First-principles data

- SrMgO$_4$ in No. 5: HSE06 theoretical E$_g$ 4.98 eV
- Pr$_2$Zr$_2$O$_5$S$_2$ in No. 139, (001) biaxial strain, ε = -1.5%: PBEsol theoretical E$_g$ 0.00 eV
- Pd$_2$Sn$_3$ in No. 164: LDA D(E) averaged from about 0.2 eV below to about 0.2 eV above E$_F$ 0.465 states/eV per atom
- C$_2$H$_8$CdI$_2$N$_4$S$_2$ in No. 14: SevenNet-l3i5+D3(BJ) (machine-learned potential) formation energy per atom -0.40 eV atom⁻¹
- CuFeBi in P4/nmm, -0.8% uniaxial strain along [001]: HSE06 magnetic moment per atom 0.92 μB/atom
- Na$_2$ZnSiTe$_4$ in No. 82: r²SCAN mean atomic volume 32.8 Å³/atom
- TiVGe$_4$ in No. 22: r²SCAN theoretical E$_g$ 0.00 eV
- MoAl$_5$ in No. 182: HSE06 D(E) averaged from about 0.4 eV below to about 0.4 eV above E$_F$ 0.143 states/eV per atom, total energy with respect to the P321 structure -6.22 meV atom⁻¹